Simulation summary

Q: What does GGA-PBEsol give for Gd2SiWO8 (I-4, #82)?
A: The magnetic moment is 1.17 μB per atom.

Task: estimate the AM05+U result for the manganese selenide MnSe (R-3m, #166) ((0001) in-plane biaxial strain of -1.5%).
Answer: magnetic moment 0.00 μB per atom

Q: What does PBE+U give for the iron manganese oxide Fe2Mn3O8 (Cmce, #64)?
A: The magnetic moment is 0.08 μB per atom.

Task: estimate the GGA-PBE result for the cadmium cobalt silicide Cd2Co12Si7 (P-6, #174).
Answer: magnetic moment 0.20 μB per atom